Computed values

Within DFT-PBEsol, a neutral antimony monovacancy (V_Sb) in In2Al2As3Sb (R3m) (32-atom cell) is found to have a theoretical gap between the highest occupied and lowest unoccupied levels of 0.000 eV.